Computed values

Pt5S5Se4Te [P3m1], neutral S-on-Pt antisite (S(Pt)) (site 1 of 5), 45-atom supercell by r²SCAN+D3(BJ) => mean density of states in a window of roughly ±0.4 eV centred on EF 0.222 states/eV per atom
MgTi5Ni6 [C2/m], Hf substituting for Ti (site 2 of 3), 1 in 10 by rVV10 (remark: doubtful: it includes the strain energy of another functional's geometry) => energy of substitution 0.02 eV
PbInTlHgBr4 [Cm] by GGA-PBEsol => volume per atom 31.6 A^3/atom
BiLa3O7 [Cmcm] by HSEsol => calculated largest eigenvalue gap in the neighborhood of the Fermi level 2.868 eV, calculated energy gap between occupied and unoccupied states 2.868 eV
TaZrSi(001) [I4/mmm], film 21.9 angstroms in thickness by HSE03 => calculated Eg 0.00 eV
Be2Si2NAs3 [C2] by HSE => strong-absorption onset (α = 10 μm⁻¹) 2.982 eV, reflectance R at λ = 589 nm 28.19 %, RI at 589 nm 3.263, imaginary refractive index (589 nm) 0.029, RI at 193 nm 2.460, imaginary refractive index (193 nm) 2.629
AlHf2B6(10-10) [P6/mmm], film 4.6 angstroms in thickness by r²SCAN+SOC (remark: doubtful: it includes the strain energy of another functional's geometry) => surface energy γ 3.36 J m-2
Mo3NbTa4 [Pmmm], neutral O at an interstitial site (O(i)), 32-atom supercell by r²SCAN => greatest distance moved by any host atom 0.344 Å
SnAg8Sr3 [Cm], neutral Ar at an interstitial site (Ar(i)), 36-atom supercell by GGA-PBEsol => mean density of states in a window of roughly ±0.4 eV centred on EF 0.409 states/eV per atom
Al4Co2CuRu [I4/mmm], neutral Ru vacancy (V(Ru)), 32-atom supercell, elemental reference states by GGA-PBEsol => defect formation enthalpy ΔHf 1.41 eV
Ga5PAs3Sb [R3m] by r²SCAN+rVV10 => calculated energy gap between occupied and unoccupied states 0.106 eV
Pt2YCa [Fm-3m] by HSE => mean density of states in a window of roughly ±0.2 eV centred on EF 0.380 states/eV per atom, average vF 9.293 10⁵ m/s